First-principles data

r2SCAN meta-GGA gives a neutral vacancy on the tungsten sublattice (V(W)) in WMo2C3 (space group P-6m2) (24-site supercell) a mean outward shift of the defect site's first shell of neighbours of 0.089 Å and a largest shift of a host atom of 0.092 Å. DFT (PBEsol) gives a neutral La vacancy in LaGa2 (space group Cmmm) (under -2.4% of biaxial strain in the (11-20) plane, 24-atom cell) a mean outward shift of the defect site's first shell of neighbours of -0.050 Å and a largest shift of a host atom of 0.384 Å. r2SCAN meta-GGA predicts that a neutral Sb vacancy in zinc-blende GaSb (space group F-43m) (32-atom cell) has a mean outward shift of the defect site's first shell of neighbours of -0.665 Å and a largest shift of a host atom of 0.665 Å. DFT (PBEsol) gives a neutral vacancy (V(Te)) in tellurium (space group Pm-3m) (32-site supercell) a mean outward shift of the defect site's first shell of neighbours of 0.051 Å and a largest shift of a host atom of 0.051 Å. DFT (PBE) gives a neutral vacancy on the carbon sublattice (V(C)) in TaNbCN (space group R3m) (28-site supercell) a mean outward shift of the defect site's first shell of neighbours of -0.031 Å and a largest shift of a host atom of 0.062 Å. DFT-LDA predicts that a neutral germanium-on-carbon antisite defect (Ge(C)) (site 1 of 2) in Si2CGe (space group R3m) (32-site supercell) has a mean outward shift of the defect site's first shell of neighbours of 0.289 Å and a largest shift of a host atom of 0.576 Å. DFT (PBEsol) predicts that a neutral La vacancy in LaLuCO (space group R3m) (28-atom cell) has a mean outward shift of the defect site's first shell of neighbours of 0.166 Å and a largest shift of a host atom of 0.195 Å. DFT (PBE) predicts that a neutral vacancy on the oxygen sublattice (V(O)) (site 5 of 8) in MgCd3Zn4O8 (space group P3m1) (48-site supercell) has a mean outward shift of the defect site's first shell of neighbours of -0.120 Å and a largest shift of a host atom of 0.500 Å. DFT (PBEsol) predicts that a neutral vacancy on the silicon sublattice (V(Si)) in SiGe (space group Iba2) (32-site supercell) has a mean outward shift of the defect site's first shell of neighbours of -0.364 Å and a largest shift of a host atom of 0.979 Å. DFT (PBEsol) predicts that a neutral vacancy on the copper sublattice (V(Cu)) (12-fold site) in Mg3PdCu8 (space group P-4m2) (24-site supercell) has a mean outward shift of the defect site's first shell of neighbours of -0.022 Å and a largest shift of a host atom of 0.074 Å. DFT (PBE) gives a neutral Zr vacancy (4-fold site) in Zr3GeO8 (space group I-42m) (24-atom cell) a mean outward shift of the defect site's first shell of neighbours of 0.063 Å and a largest shift of a host atom of 0.282 Å. DFT (PBE) predicts that a neutral germanium-on-silicon antisite defect (Ge(Si)) (site 1 of 2) in Sn2GeSi3N8 (space group C2) (28-site supercell) has a mean outward shift of the defect site's first shell of neighbours of 0.097 Å and a largest shift of a host atom of 0.110 Å. r2SCAN+D3(BJ) predicts that a neutral vacancy on the tin sublattice (V(Sn)) in SnGeS2Se2 (space group C2/m) (36-site supercell) (remark: doubtful: the cell, or its vacuum, may be too small for this result) has a mean outward shift of the defect site's first shell of neighbours of 0.137 Å and a largest shift of a host atom of 0.866 Å. r2SCAN meta-GGA predicts that a neutral vacancy on the carbon sublattice (V(C)) in Hf4C3N (space group Pm-3m) (32-site supercell) has a mean outward shift of the defect site's first shell of neighbours of 0.084 Å and a largest shift of a host atom of 0.088 Å. DFT (PBE) gives a neutral vacancy on the calcium sublattice (V(Ca)) in scheelite calcium tungstate (24-site supercell) a mean outward shift of the defect site's first shell of neighbours of 0.120 Å and a largest shift of a host atom of 0.223 Å. DFT (PBEsol) predicts that a neutral vacancy on the gold sublattice (V(Au)) (11-fold site) in Li4Au2SiSn (space group R3m) (32-site supercell) has a mean outward shift of the defect site's first shell of neighbours of -0.042 Å and a largest shift of a host atom of 0.223 Å.